Calculated properties

* LuThS2 (R-3m): r2SCAN meta-GGA volume 21.4 Å3/atom
* MoSbTi₄ (P3m1): r2SCAN meta-GGA theoretical band-gap energy 0.00 eV
* Be₄PdZn (F4̄3m): r2SCAN meta-GGA electron-phonon resistivity at 300 K 11.0 micro-ohm cm
* HfCoGe (P-62m): r2SCAN meta-GGA net magnetic moment μ 0.00 μB/atom
* C₂ScTc (R3̄m): GGA-PBE volume 10.8 Å3/atom
* BaO₅Ti₂ (C2/m): r2SCAN meta-GGA enthalpy of formation -3.39 eV atom⁻¹
* Ba2AlNbO6 (P-3m1), temperature: 600, bands: hse06, doping: 21: Boltzmann transport at a constant relaxation time (r²SCAN's bands fitted to HSE06's, with spin-orbit coupling) S (n-type, 10²¹ cm⁻³, 600 K, constant τ) -105 μV/K, electron transport effective mass at 600 K and a carrier density of 10²¹ cm⁻³ 3.57 m0, complexity factor N_v*K* for n-type doping of 10²¹ carriers/cm³ at 600 K 0.4, maximum n-type power factor at 600 K (τ = 10 fs) 8.7 μW/(cm K²), peak thermoelectric power factor (PF) for electrons along the most favorable axis at 600 K with a constant relaxation time of 10 fs 12.5 μW/(cm K²), peak σS² along the most favorable axis relative to σS² along the least favorable axis at equal n-type doping (600 K) 13.3
* Cl₂I₆Mg₃Sn (P3̄m1): r2SCAN meta-GGA optical dielectric constant calculated with r2SCAN 4.26
* Sb₂Sn (P3̄m1): r²SCAN, for the best-conducting or the mean polarisation lowest plasmon resonance energy (max-conductivity or avg. polarization) 5.08 eV
* CaOsSi₃ (I4mm): GGA-PBEsol full-QHA α_V/3 at 300 K (PBEsol) 10.5 ppm/K, fraction of the positive thermal expansion canceled by negative-Grüneisen modes at 300 K (PBEsol) 4 %
* LiBe2(BO3)F2 (Ccc2): r2SCAN meta-GGA ε_∞ 1.87
* delafossite YCuO2 (R-3m), temperature: 300, grain: 20: Boltzmann equation in r²SCAN BTE-calculated mean phonon thermal conductivity κ_ph at 300 K using the r²SCAN functional 19.80 W m-1 K-1, lowest principal lattice thermal conductivity at 300 K from the phonon Boltzmann equation with r2SCAN force constants 18.09 W m-1 K-1, κ_L anisotropy (max/min) at 300 K from the r²SCAN phonon BTE 1.28, mean relative phonon linewidth at 300 K (BTE, r2SCAN) 1.8 %, r2SCAN BTE coherent share of κ_lat at 300 K 1 %, lattice contribution to the thermal conductivity κ_lat (300 K, 20 nm grains, r2SCAN) 5.1 W m-1 K-1
* CaO₂Pb (C2/c): HSE06 hybrid DFT theoretical band-gap energy 1.94 eV
* Al2SeS2 (Cc): r²SCAN+rVV10 theoretical density 2.92 g/cm³, energy above the convex hull of competing phases 19 meV/atom, cohesive energy per atom 4.42 eV atom⁻¹
* MoTc₂Zr (Fm3̄m): GGA-PBEsol enthalpy of formation -0.21 eV atom⁻¹
* As₃CuLi₄Mn₂ (P6₃/mmc): r2SCAN meta-GGA volume 16.9 Å3/atom